{"formula": "HfZrO₄ (HZO)", "sg": "Cmmm, #65", "case": "tungsten substituting for zirconium (W(Zr))", "xc": "DFT (r2SCAN)", "closest tungsten–oxygen distance, charge state +2 [Å]": 1.92, "distance of the W atom from the lattice site, charge +2 [Å]": 0.01, "closest tungsten–oxygen distance, charge state 0 [Å]": 2.03, "distance of the W atom from the lattice site, charge 0 [Å]": 0.00, "closest tungsten–oxygen distance, charge state -1 [Å]": 2.12, "distance of the W atom from the lattice site, charge -1 [Å]": 0.00}